## NaSbTe2 (space group Fd-3m), (311) surface
r2SCAN+rVV10 results
surface energy γ: 0.4 J m-2